First-principles data

r2SCAN+SOC predicts that MgInGaS4 (space group Imma) has a valence-band spin splitting of 0.00 meV, a valence-band linear Rashba/Dresselhaus spin-splitting coefficient of 0.00 eV Å, a conduction-band spin splitting of 0.00 meV and a spin-splitting parameter α of the conduction band of 0.00 eV Å.
r2SCAN+rVV10 predicts that KBiCdCl6 (space group P-31c) has an average net Bader charge per K atom of 0.87 e, an average net Bader charge per Bi atom of 1.77 e, an average net Bader charge per Cd atom of 1.23 e and an average net Bader charge per Cl atom of -0.65 e.
r²SCAN predicts that CaHfNi2Al4 (space group Amm2) has an interband contribution to ε_2 at 0.5 eV of 57, an interband contribution to ε_2 at 0.75 eV of 32, an interband contribution to ε_2 at 1 eV of 24, an interband contribution to ε_2 at 1.25 eV of 34, an interband contribution to ε_2 at 1.5 eV of 25 and an interband contribution to ε_2 at 2 eV of 22.
r2SCAN+U gives Bi2NpMoO8 (space group C2/m) a magnetic moment at the Np site of 1.13 μB and a magnetic moment at the Mo site of 1.09 μB.
r2SCAN+U predicts that MnGe2F6 (space group P21/c) has a max. atomic-sphere spin moment m_s of 4.28 μB, an average spin splitting within 1 eV below the valence band maximum of 0.048 eV, an avg. spin splitting (CBM to CBM + 1 eV) of 0.032 eV and an energy difference E_non-AM − E_AM between the most stable non-altermagnetic and altermagnetic orders of 0.3 meV per magnetic atom.
r²SCAN predicts that CaPt2B2C (space group I4/mmm) has an E_form of -0.59 eV per atom.
r²SCAN gives YAuGa (space group Imm2) a shear modulus of elasticity of 54.6 GPa, a modulus of elasticity of 139 GPa, a Poisson's ratio of 0.27, a density of 9.56 g cm⁻³, a bulk modulus of elasticity of 98.3 GPa and an A^U of 0.14.
r²SCAN predicts that Sc6InAl5 (space group Immm) has a spectral width of the hyperbolic regime of 0.00 eV and an average interband ε₂ between 800 and 2500 nm of 22.
r2SCAN+rVV10 predicts that KIn2PuBr6 (space group R3) has an energy above the ground-state hull of 62 meV atom⁻¹, a cohesion energy of 3.31 eV per atom, a density of 4.49 g cm⁻³ and a SOC-corrected formation energy of -1.411 eV per atom.
r2SCAN+rVV10 predicts that CaAuScTe3 (space group P21/m) has an average net Bader charge per Ca atom of 1.47 e, an average net Bader charge per Au atom of -0.39 e, an average net Bader charge per Sc atom of 1.69 e and an average net Bader charge per Te atom of -0.93 e.
r2SCAN+rVV10 predicts that BiSe2Br4 (space group P-1) has an energy above the ground-state hull of 7 meV atom⁻¹, a cohesion energy of 2.47 eV per atom, a density of 4.87 g cm⁻³ and a SOC-corrected formation energy of -0.433 eV per atom.
r²SCAN gives NbCoGa (space group P63/mmc) an intraband plasma frequency of 3.78 eV, an RMS Fermi velocity of 3.66 ×10⁵ m/s, a figure of merit ρ_0λ of 13.5 ×10⁻¹⁶ Ω m², a lowest plasma frequency ω_p of 3.03 eV, a maximum plasma frequency of 4.95 eV and a product of resistivity and electron mean free path along the most favourable axis of 8.80 ×10⁻¹⁶ Ω m².
r²SCAN gives antifluorite Rb2S a band gap E_g neglecting spin-orbit coupling (r2SCAN) of 2.41 eV.
r2SCAN+U+rVV10 shifted to the HSE06 gap gives Ga2TiF6 (space group C2/m) a refractive index in the long-wavelength limit of 1.87, an ε_inf of 3.49, a n(589 nm) of 1.95, a long-wavelength refractive-index anisotropy of 0.176, a birefringence at a wavelength of 589 nm of 0.250 and an Abbe number of 12.
r²SCAN gives Ag5SbO5 (space group C2/m) a silver 4d occupation number per atom of 9.8, a centroid of the occupied Ag 4d PDOS (E_VBM = 0) of -2.61 eV, an antimony 5s occupation number per atom of 0.7, a centroid of the occupied Sb 5s PDOS (E_VBM = 0) of -8.58 eV, an antimony 5p occupation number per atom of 1.1 and a centroid of the occupied Sb 5p PDOS (E_VBM = 0) of -5.26 eV.
r²SCAN predicts that SrAu (space group Cmcm) has a B_0 of 43 GPa.
r²SCAN gives Sc6IrIn5 (space group Immm) an indium 5p occupation number per atom of 2.5 and a DOS-weighted average of E − E_F over occupied In 5p states of -2.64 eV.
r2SCAN+U gives CaBiFe2O6 (space group R3) a N(E_F) with SOC of 0.06 per eV per atom.
HSE gives GaZrF5 (space group C2/c) a calculated min. direct gap of 4.56 eV and a calculated SOC-corrected band gap of 4.55 eV.
r²SCAN predicts that Rb3Tl3HgF8 (space group R-3m) has a mean Bader basin volume V_Bader of Rb of 25.5 Å³, a mean Bader basin volume V_Bader of Tl of 29.9 Å³, a mean Bader basin volume V_Bader of Hg of 18.6 Å³ and a mean Bader basin volume V_Bader of F of 16.3 Å³.
r²SCAN gives Mg7InGa5 (space group Imm2) an indium 5s occupation number per atom of 1.7, a DOS-weighted average of E − E_F over occupied In 5s states of -4.65 eV, an indium 5p occupation number per atom of 2.4, a DOS-weighted average of E − E_F over occupied In 5p states of -2.74 eV, a gallium 4s occupation number per atom of 1.4 and a DOS-weighted average of E − E_F over occupied Ga 4s states of -6.10 eV.
r²SCAN gives Ti4Co2AgIn4 (space group P2/m) a B_0 of 105 GPa.
r2SCAN+rVV10 gives chalcopyrite ZnGeSb2 (space group I-42d) an electron effective mass m* of 0.07 m₀.
r2SCAN+rVV10 predicts that Cs3RbCu2P2 (space group Pm) has an energy above the ground-state hull of 4 meV atom⁻¹, a cohesion energy of 2.73 eV per atom and a density of 4.49 g cm⁻³.